Computed values

- amorphous In-Ga-Zn oxide (In:Ga:Zn = 1:1:4), O atom (bonded to 1 Ga and 3 Zn; 3.00 Å from the defect) at an O vacancy holding one H (charge -1; as H on metal; the missing O was bonded to 2 Ga and 1 Zn; nearest metals Ga at 1.8 Å, Zn at 1.9 Å, Ga at 2.7 Å, Ga at 3.1 Å and Ga at 3.4 Å): r2SCAN (remark: such values missed their lab check; a learned potential made the glass; it may ionize in a larger cell; metals trap two of the electrons, and in HSE06 such forms are almost never as stable as charge +1) oxygen-17 quadrupolar coupling C_Q -2.46 MHz, quadrupolar asymmetry 0.66
- Al at the Σ13 symmetric tilt grain boundary of fcc Cu with boundary plane (431) and tilt axis [-111], one solute atom per 0.98 nm²: r2SCAN (remark: only its sign was checked against measurements) Rice-Wang embrittlement energy per solute atom, signed negative for embrittlers and positive for cohesion enhancers, solute at its lowest-energy site on either fracture surface 0.02 eV, change in work of separation per area, solute in the most favourable surface site on either side of the fracture 0.00 J/m²
- Si–N scission reaction between F⁻ and a water-solvated silicon nitride cluster (Si(OH)3-NHSi(OH)3), 3 further explicit waters, etchant at 1 mol/L, associative path: ωB97M-V/C-PCM//B3LYP-D4 (remark: this method missed its lab check; the change with temperature is unreliable; ωB97M-V's Si-N barriers are far below those from measured etch rates) log10 k (Eyring, per bond, k in s⁻¹, 80 °C, 1 M etchant) 4.7
- amorphous In-Ga-Zn oxide (In:Ga:Zn = 2:1:1), O atom (bonded to 2 In and 1 Ga; 2.57 Å from the defect) at interstitial H (charge +1; as a hydroxyl; nearest metals Zn at 2.4 Å, Ga at 2.5 Å, In at 2.7 Å, Zn at 2.8 Å and Ga at 3.1 Å): LAK on r²SCAN geometries (remark: such values missed their lab check; a learned potential made the glass) oxygen-17 quadrupolar coupling C_Q 3.18 MHz
- the reaction SiF3CH3* → CH3* + SiF3* on Si-terminated TaSi2(10-12): r²SCAN+rVV10//rev-vdW-DF2 (remark: the same calculation in rev-vdW-DF2 missed its lab check) activation energy (Ea) relative to the adsorbed reactant state 1.63 eV, transition-state energy relative to the gas-phase reactant 1.29 eV
- P21/c ZrO2 with 6.25% of the cations replaced by Gd, charge-balanced by O vacancies at 1.56% site concentration, clamped to the polar phase's (001) plane at +2% biaxial strain, in its own lowest orientation, one quasi-random Zr30Gd2O63 cell: PBEsol (remark: not checked against measurements) total energy difference with respect to the Pca2_1 ferroelectric film -72.0 meV per formula unit
- bare Mo(110), reaction [C6H17N2Si]* + MoO2(acac)2 → acac* + [C6H17N2Si]MoO2(acac)* (MoO2(acac)2 = bis(acetylacetonato)dioxomolybdenum) at a full inhibitor layer of bis(dimethylamino)dimethylsilane (bound by SiMe2(NMe2)2 → SiC6H17N2* + ½ H2; 2.0 per nm²), 1.54 nm² cell: r²SCAN+rVV10 (remark: not checked against measurements; from a constrained structure, not a true saddle; the adsorbed precursor is ionized, so this holds only at about one per cell) energy barrier with respect to the adsorbed state 3.68 eV
- amorphous InGaZnO4 of low density (5.24 g/cm³), O vacancy holding one H (charge 0; as H on metal; the missing O was bonded to 1 Ga and 2 Zn; nearest metals Ga at 1.8 Å, Zn at 1.9 Å, Zn at 2.1 Å, Zn at 2.8 Å and Zn at 3.8 Å): HSE06 on r²SCAN geometries (remark: not checked against measurements; a learned potential made the glass; it may ionize in a larger cell; this form is never the stable one in HSE06) root-mean-square width of the entire electron spin resonance spectrum arising from indium, gallium and hydrogen hyperfine interactions 56.7 mT, square root of the second central moment of the full EPR spectrum due to In, Ga and H hyperfine interactions without the nucleus contributing most 8.1 mT, fractional spin participation ratio in a supercell of approximately 170 atoms 0.044